Simulation summary

oxygen vacancy in amorphous indium–gallium–zinc oxide (In:Ga:Zn atomic ratio 3:1:1) (168-atom supercell, sample 5, EF at the CBM, referenced to ½O2) was studied in DD-PBE0 (remark: a learned potential made the glass; not checked against measurements), where its ΔEf of the most stable configuration among the sites, q = +2 equals 2.87 eV and its ΔEf of the most stable configuration among the sites, q = 0 equals 2.41 eV.
low-density a-InGaZnO4 containing one V_O, ρ = 5.24 g cm⁻³ (168-atom supercell, sample 3, EF at the CBM, referenced to ½O2) was studied in HSE06 (relaxed in HSE06) (remark: a learned potential made the glass; not checked against measurements), where its ΔEf of the most stable configuration among the sites, q = 0 equals 2.18 eV.
oxygen vacancy in amorphous indium–gallium–zinc oxide (In:Ga:Zn atomic ratio 1:3:2) (168-atom supercell, sample 8, EF at the CBM, referenced to ½O2) was studied in HSE06 (relaxed in HSE06) (remark: a learned potential made the glass; not checked against measurements), where its ΔEf of the most stable configuration among the sites, q = +2 equals 2.77 eV and its ΔEf of the most stable configuration among the sites, q = 0 equals 2.86 eV.
Within DFT-r2SCAN, H at an interstitial site in amorphous In-Zn oxide (In:Zn = 1:1 at. ratio) (162-atom supercell, sample 1, EF at the CBM, referenced to ½H2) (remark: a learned potential made the glass; not checked against measurements) is found to have a ΔEf of the most stable configuration among the sites, q = +1 of -1.32 eV and a formation energy at the energetically preferred site for net charge -1, taking only the hydride form for the -1 state of 1.01 eV.
Within DFT-HSE06, H interstitial defect in amorphous In2O3 (180-atom supercell, sample 4, EF at the CBM, referenced to ½H2) (remark: a learned potential made the glass; not checked against measurements) is found to have a ΔEf of the most stable configuration among the sites, q = +1 of -1.73 eV and a formation energy at the energetically preferred site for net charge -1, taking only the hydride form for the -1 state of 0.62 eV.
interstitial H in amorphous In-Zn oxide (In:Zn = 1:2) (156-atom sample no. 3, Fermi level at the conduction band minimum, against ½H2) was studied in HSE06 (relaxed in HSE06) (remark: a learned potential made the glass; not checked against measurements; includes a lasting rearrangement of the glass), where its formation energy of a hydroxyl with two nearby trapped electrons at the most stable site in charge state -1 equals -0.16 eV.
H interstitial in amorphous In-Ga-Zn-O (In:Ga:Zn = 2:1:3) (162-atom supercell, sample 4, EF at the CBM, referenced to ½H2) was studied in DFT-r2SCAN (remark: a learned potential made the glass; not checked against measurements), where its ΔEf of the most stable configuration among the sites, q = +1 equals -1.44 eV and its formation energy at the energetically preferred site for net charge -1, taking only the hydride form for the -1 state equals 0.96 eV.
an O vacancy in amorphous In-Ga oxide (In:Ga = 3:1) (180-atom sample no. 8, Fermi level at the conduction band minimum, against ½O2) was studied in DD-PBE0 (remark: a learned potential made the glass; not checked against measurements; corrected for the glass's own relaxation), where its ΔEf of the most stable configuration among the sites, q = +2 equals 1.72 eV.